DFT results

- Si30C10O55H30 model of organosilicate glass (SiCOH) with a methyl-to-silicon ratio of 1:3, one NH3 molecule, lowest-energy interstitial site of one cell, centre 2.68 Å from the nearest pristine host atom, shortest nonbonded contact H···H 2.51 Å: PBE0-D3(BJ) on r2SCAN+rVV10 geometries (remark: not checked against measurements; the glass is a bond-switching model) solution energy (from the free gas, negative if bound) -0.44 eV
- single Ba impurity atom in fluorosilicate glass (FSG) (SiOF) with 7% F, total charge +2, E_F halfway between the band edges, sample mean over cells with the metal at each cell's lowest-energy site: PBEsol on r2SCAN geometries (remark: not checked against measurements; the glass is a bond-switching model) solution energy (against bulk Ba) -2.45 eV, solution energy (against a free Ba atom) -4.57 eV
- extra gallium atom in sp² amorphous BN, total charge +3, E_F halfway between the band edges, sample mean over cells with the metal at each cell's lowest-energy site: HSE06 on r2SCAN geometries (remark: not checked against measurements; the glass is a bond-switching model; the glass settled further in some cells; charge or spin leaves the guest in some cells; an electronic state is unsure) solution energy (against a free Ga atom) 0.94 eV
- molybdenum disilicide [I4/mmm], interstitial Ti atom (Ti(i)): RPBE on r2SCAN geometries (remark: not checked against measurements; may not be converged with the cell's size) solution energy (against bulk Ti) 5.53 eV
- amorphous hydrogenated silicon carbonitride (a-SiCN:H) containing 21 at.% hydrogen (Si46N32C26H28 model), one HCl molecule, most stable location in one simulation box, center-to-nearest-atom distance in undisturbed glass: 2.68 Å, shortest contact: H···N 1.68 Å: rev-vdW-DF2 on r2SCAN+rVV10 geometries (remark: not checked against measurements; the glass is a bond-switching model; for the intact gas, which may also react with the glass) solution energy (from the free gas, negative if bound) -0.59 eV
- ditungsten carbide [P-31m], interstitial Si atom (Si(i)): r2SCAN meta-GGA (remark: not checked against measurements) solution energy (against bulk Si) 4.13 eV
- interstitial Cu in a-SiN:H with 20 at.% H, total charge -1, E_F halfway between the band edges, sample mean over cells with the metal at each cell's lowest-energy site: PBEsol on r2SCAN geometries (remark: not checked against measurements; the glass is a bond-switching model; the guest binds to a flaw of the glass in some cells) solution energy (against bulk Cu) 1.76 eV, solution energy (against a free Cu atom) -2.32 eV
- Ti5Si3 [P63/mcm], Pt on Si's site: optB86b-vdW on r2SCAN geometries (remark: not checked against measurements; a lower electronic state may exist) solution energy (against bulk Pt and bulk Si) 0.48 eV